the gas-phase dissociative electron attachment e⁻ + SiMe3(StBu) → SiMe2(StBu)⁻ + CH3; PBE0-D3(BJ)//ωB97X-D3(BJ) (remark: not checked against measurements); thermochemical threshold at 0 K 2.38 eV
C54 TiSi2(001) / fcc Rh(111) junction, listed from the bottom up, matched at 1:3 surface cells, strained by up to 1.3%, close-packed rows parallel, with a the shortest axis and c the longest; LAK + Landauer transport (remark: the same calculation in r2SCAN missed its lab check on sharp joins of pure metals; an idealized interface); RA 1.37 fΩ m²; ⟨R⟩ for electrons incident from the bottom TiSi2 27.4 %; mean reflection coefficient for electrons arriving from the top Rh layer 82.0 %; G/A (Landauer) 0.4002 ×10¹⁵ S/m²
gaseous MoBr3⁺, triplet, cation of: molybdenum tribromide; ωB97X-D3(BJ); vibrational wavenumber in the harmonic approximation (mode 1 out of 6, lowest first) 15 cm^-1; vibrational wavenumber in the harmonic approximation (mode 2 out of 6, lowest first) 29 cm^-1; vibrational wavenumber in the harmonic approximation (mode 3 out of 6, lowest first) 74 cm^-1; vibrational wavenumber in the harmonic approximation (mode 4 out of 6, lowest first) 284 cm^-1; vibrational wavenumber in the harmonic approximation (mode 5 out of 6, lowest first) 368 cm^-1; vibrational wavenumber in the harmonic approximation (mode 6 out of 6, lowest first) 390 cm^-1
the gas-phase oxidative addition RhCl(CO) + SiH2Cl2 → RhH(SiHCl2)Cl(CO); r2SCAN-D4//ωB97X-D3(BJ) (remark: the same calculation in ωB97M-V missed its lab check on transition metals' reaction enthalpies); enthalpy change from reactants to products at 298 K -220.7 kJ/mol
GaAs in F-43m, cubic, Zr_Ga at the (111) CTB, ortho-twin, in the +1 charge state; r2SCAN (VASP); Bader charge on Zr at the site closest to the fault plane 1.7 e; minimum Zr–As separation for the site nearest the fault plane 2.584 Å; off-site shift Δr(Zr) at the site closest to the fault 0.02 Å; Bader charge on Zr in the bulk-like region far from the fault 1.7 e; shortest Zr–As bond length far from the fault 2.593 Å; distance of the Zr atom from its ideal site in the bulk-like region far from the fault 0.01 Å
ZrN in Fm-3m, cubic, free-standing (110) slab, 0.65 nm thick,, 4 monolayers, 300 K, transport along [1-10], projected onto atomic spheres; DFT (r2SCAN) (remark: magnetic here, unlike the bulk, perhaps spuriously; functionals differ widely on its moments); layer-resolved ballistic conductance fraction (layer 1 from the top, mixed Zr–N plane) 30.8 %; layer-resolved ballistic conductance fraction (layer 2 from the top, mixed Zr–N plane) 19.2 %
hydrogen interstitial (H_i) in a-In-Ga-Zn-O with In:Ga:Zn = 2:1:1, structure 4, 171 atoms per cell, E_F = E_C, μ = ½E(H2); DD-PBE0 (remark: a learned potential made the glass; not checked against measurements; includes a lasting rearrangement of the glass); energy of formation at the most favourable site as a hydroxyl group with two neighbouring trapped electrons (charge -1) -0.29 eV
loss of one Cl atom from adsorbed RhCl(PF3)2 to the Rh(111) surface, leaving Rh(PF3)2* and Cl*, at a NH precoverage of 3.8 per nm², periodic surface cell of 1.57 square nanometres; RPBE//rev-vdW-DF2; E_TS − E(gas-phase reactant) -1.17 eV; coverage-induced shift of the transition-state energy from its clean-surface value, both relative to the gas phase 0.45 eV
rhombohedral TiBaO3, arsenic substitutional on oxygen; DFT (r2SCAN); net atomic charge of As from Bader analysis, defect charge state +5 1.46 e; net atomic charge of As from Bader analysis, defect charge state +3 0.67 e; net atomic charge of As from Bader analysis, defect charge state 0 -0.79 e; net atomic charge of As from Bader analysis, defect charge state -1 -1.08 e
gas-phase dissociative ionization e⁻ + Si(NH2)(NMe2)2 → Si(NMe2)2 + NH2⁺ + 2 e⁻; B2GP-PLYP-D3(BJ)//ωB97X-D3(BJ) (remark: not checked against measurements); thermochemical threshold at 0 K 13.57 eV
elementary step Ta(CH3O)* + H* → Ta* + CH3OH* on Al3Ta(110) with Al termination; RPBE//rev-vdW-DF2 (remark: only an estimate, as no saddle converged); activation energy relative to the separately adsorbed reactants 2.05 eV
Cl on Se's site beside a vacancy of Se in the same plane in free-standing monolayer 2H-WSe2; r2SCAN+rVV10; most stable charge state for E_F at midgap 0.00 e
the gas-phase dissociative electron attachment e⁻ + TeHBr → TeH + Br⁻; r2SCAN-D4//ωB97X-D3(BJ) (remark: not checked against measurements); thermochemical threshold at 0 K -1.25 eV
amorphous GaZnO_x (Ga/Zn = 5/1), O atom (bonded to 2 Ga and 1 Zn; 3.22 Å from the defect) at interstitial H (charge -1; as a hydroxyl; nearest metals Ga at 2.3 Å, Ga at 2.4 Å, Ga at 2.4 Å, Ga at 2.9 Å and Ga at 3.0 Å); DFT (r2SCAN) (remark: not checked against measurements; a learned potential made the glass; metals trap two of the electrons, and in HSE06 such forms are almost never as stable as charge +1; without the cell's charged background, about 0.2 eV higher per unit of positive charge; with the core hole its sign may differ); initial-state O 1s core-level binding energy shift relative to the O average in the defect-free film -0.06 eV; initial-state O 1s core-level binding energy shift relative to the same atom in the defect-free structure 0.08 eV
Cu2O in Pn-3m, Mg on Cu's site; r2SCAN with HSE06 band edges (remark: a further charge may be stable; this method missed its lab check); highest stable defect charge state 1 e; lowest thermodynamically stable charge state 0.00 e
SiIN(C(CH3)(NCH(CH3)2))(CH(CH3)2) adsorbed on Ni/Si-terminated NiSi(111); r2SCAN+rVV10//rev-vdW-DF2 (remark: the same calculation in rev-vdW-DF2 missed its lab check; the surface itself rearranges); formation energy, gas references CH4, NH3, SiH4, HI and H2 3.99 eV
gaseous [(GaF3)2]⁻, doublet, rearranged, anion of: gallium trifluoride dimer; ωB97X-D3(BJ); least positive Hirshfeld partial charge among the gallium atoms 0.42 e; max. Hirshfeld charge on one Ga atom 0.64 e; least positive Hirshfeld partial charge among the fluorine atoms -0.38 e; max. Hirshfeld charge on one F atom -0.24 e; least positive Hirshfeld spin population of any gallium atom 0.03; maximum Hirshfeld spin population on a single Ga atom 0.76
gaseous SiMe2Cl2, name: dichlorodimethylsilane; ωB97M-V//ωB97X-D3(BJ); Cl 3p character of the vertically ionized orbital 45 %; C 2p character of the vertically ionized orbital 42 %; r.m.s. radius of the orbital that loses an electron on vertical ionisation 2.1 Å
Sr3Ge2N2 in P21/m, r2SCAN structure, axes b < a < c; HSE06 + Boltzmann transport with a constant mean free path (remark: the same calculation in r2SCAN missed its lab check; so anisotropic that a polycrystal's value can lie far from the mean; numerically unsure, as it hardly conducts in one direction); n_H(295 K) from the magnitude of the mean Hall coefficient 12.2 ×10²² cm⁻³
(In, Gd)-codoped w-AlN with In on 16.7% and Gd on 16.7% of cation sites, relaxed lattice parameters and positions (zero stress), one Al32In8Gd8N48 SQS, no configurational averaging; DFT (r2SCAN); static k value perpendicular to the c-axis at fixed strain 10.00; static k value along c at fixed strain 11.88
Si-terminated IrSi(011) slab (axes b < a < c) carrying adsorbed PH; rev-vdW-DF2 (remark: this method missed its lab check); formation energy relative to PH3(g) and H2(g) -1.25 eV
an isolated pair of neutral K and Rb atoms, lowest electronic state found, classical scattering by the repulsive part of the potential, by centre-of-mass energy; scalar-relativistic LDA (remark: not checked against measurements); transport cross-section σ_tr at E = 100 eV 4.50 Å²; transport cross-section σ_tr at E = 300 eV 2.55 Å²; transport cross-section σ_tr at E = 1000 eV 1.21 Å²; transport cross-section σ_tr at E = 3000 eV 0.582 Å²
gas-phase CH3OH activation by Ni(CO)3 through oxidative addition to yield NiH(CH3O)(CO)3; ωB97M-V//ωB97X-D3(BJ) (remark: this method missed its lab check on transition metals' reaction enthalpies; the path may end in a higher isomer of the product); enthalpy change from reactants to products at 298 K 118.7 kJ/mol; Gibbs free energy of reaction at 100 °C and 1 bar 174.8 kJ/mol; Gibbs free energy of reaction at 200 °C and 1 bar 190.5 kJ/mol; Gibbs free energy of reaction at 300 °C and 1 bar 206.1 kJ/mol; Gibbs free energy of reaction at 400 °C and 1 bar 221.5 kJ/mol
bare wurtzite ZnO(10-10), ordered monolayer of the phosphonic acid C4H11O3P (R-PO(OH)2 → RPO3H* + H*, R = butyl, H* on a surface anion), Γ = 3.98 molecules nm⁻², 2/cell; rev-vdW-DF2 (remark: this kind of calculation missed its lab check; such tilts were far too large; a proton has passed between the heads, so the equation gives their average form); average inclination of the tails to the substrate normal 43.5 °